crystal, symmetry, case, functional, remark, result
orthorhombic K₄Re₂OCl₁₀, No. 69, "substitutional tungsten impurity at the rhenium site, substitution level 1/4", PBEsol, not the ground state, net spin moment of the cell 5 μB
tetragonal rubidium manganese fluoride (Rb₂MnF₅), No. 123, "substitutional nickel impurity at the manganese site, substitution level 1/4", PBEsol+U, "doubtful: the moment doesn't fit the electron count, so bands are partly filled on this k-mesh", net spin moment of the cell 2.487 μB; largest spin moment on one atom 3.699 μB
rhombohedral RbCrC₂O₆, No. 148, "substitutional silicon impurity at the carbon site, substitution level 1/8", r²SCAN, -, net spin moment of the cell 12 μB; largest spin moment on one atom 2.616 μB
Na2TlInS4, P2/m, "Cd substituting for Tl, 1 in 4", DD-r2SCANH, -, net spin moment of the cell 1 μB; largest spin moment on one atom 0.135 μB
monoclinic SrTiP₂O₈, No. 15, "substitutional silicon impurity at the phosphorus site, substitution level 1/8", PBEsol, -, net spin moment of the cell 0.987 μB; largest spin moment on one atom 0.269 μB
rhombohedral BaMnS₂O₈, No. 148, "substitutional chlorine impurity at the oxygen site (3-fold site), substitution level 1/32", r²SCAN, doubtful, net spin moment of the cell 21 μB
B1 yttrium nitride, -, "substitutional ruthenium impurity at the yttrium site, 6.25% Ru-doped", BEEF-vdW, -, net spin moment of the cell 1 μB; largest spin moment on one atom 0.568 μB
tetragonal barium gallium aluminum sulfide (BaGaAlS₄), No. 125, "neutral gallium self-interstitial, 28-site supercell", r²SCAN, -, net spin moment of the cell 1 μB
trirutile zinc tantalate, -, "substitutional molybdenum impurity at the zinc site, substitution level 1/4", PBEsol, -, net spin moment of the cell 2 μB
orthorhombic Cs₂SeS₂, No. 36, "substitutional arsenic impurity at the sulfur site, substitution level 1/12", r2SCAN+D3(BJ), -, net spin moment of the cell 1 μB; largest spin moment on one atom 0.300 μB
orthorhombic hafnium molybdenum oxide (HfMoO₄), No. 65, "neutral hafnium-site vacancy, 24-site supercell", HSE12s, -, net spin moment of the cell 4 μB; largest spin moment on one atom 1.068 μB
trigonal Pb₅SnS₃Se₃, No. 156, "substitutional antimony impurity at the sulfur site (site 1 of 3), substitution level 1/9", rev-vdW-DF2, doubtful, net spin moment of the cell 0.001 μB; largest spin moment on one atom 0.000 μB